| compound | space group | system | functional | remark | axial ⁹¹Zr hyperfine coupling b (A∥ = a + 2b) [MHz] |
|---|---|---|---|---|---|
| monoclinic ZrO2 | - | complex formed by a missing O atom and Nb substituting for Zr, charge -1, spin 1, on the O site with 4 Zr at a mean 2.21 Å, about C1 symmetry, nucleus: Zr with 6 O at 2.08 to 2.20 Å, 3.31 Å from the atom with the most spin | DD-PBE0 on HSE06 geometries | hardly checked against measurements for such a metal; the isotropic part lacks core polarization | 1.47 |
| ZrHfO4 | Pc | Pt substituting for Hf, polar orthorhombic phase, Hf and Zr in alternate (001) planes, charge +1, spin 1/2, about C1 symmetry, nucleus: Zr with 7 O at 2.01 to 2.38 Å, 2.38 Å from the atom with the most spin | PBEsol on HSE06 geometries | hardly checked against measurements for such a metal; the isotropic part lacks core polarization | 0.19 |